First-principles data

a C dangling bond (backed by three C, a C on a Si site of the top layer) with P in place of the C near the interface of SiO2 on the polar faces of 4H-SiC (model 4), 1.1 Å into the 4H-SiC from interface 1, the Si face, (0001), of 4H-SiC against SiO2 by HISS (remark: one site in one model; the same calculation in HSE06 missed its lab check) -> transition level above valence band of 4H-SiC (+1/0) 1.04 eV